{"formula": "triclinic C5H4N2O3Se2", "sg": "P-1", "xc": "r²SCAN+D3(BJ)", "theoretical density [g/cm3]": 2.656, "mean NN distance [angstrom]": 1.249, "a-axis lattice constant [angstrom]": 5.900, "unit-cell edge length b [angstrom]": 7.464, "unit-cell edge length c [angstrom]": 9.273, "average of the 2 shortest interatomic distances from the Se site [angstrom]": 1.902}